According to WC, S2Sc2Se (space group Immm, No. 71) has a volume per atom of 22.1 A^3/atom.
According to PBEsol, HfTi2Zn3 (space group P4/mmm, No. 123) has a volume per atom of 15.7 A^3/atom.